Computed values

MnTe6O13 (space group R-3) by r²SCAN+U shifted to the HSE06 gap => lowest photon energy with direct absorption coefficient α_dir ≥ 1 μm⁻¹ 3.61 eV, computed absorption onset energy minus bandgap 0.08 eV, lowest photon energy with direct absorption coefficient α_dir ≥ 10 μm⁻¹ 4.46 eV, optical absorption coefficient for vertical transitions at a wavelength of 589 nm 0.00 per μm, η_max of an ideal 0.5 μm thick solar cell (direct transitions only) 0.9 %
Mn2Rb3Cl4F3 (space group Imm2) by r²SCAN+U shifted to the HSE06 gap => lowest photon energy with direct absorption coefficient α_dir ≥ 1 μm⁻¹ 6.16 eV, computed absorption onset energy minus bandgap 0.63 eV, lowest photon energy with direct absorption coefficient α_dir ≥ 10 μm⁻¹ 6.65 eV, optical absorption coefficient for vertical transitions at a wavelength of 589 nm 0.00 per μm, η_max of an ideal 0.5 μm thick solar cell (direct transitions only) 0.0 %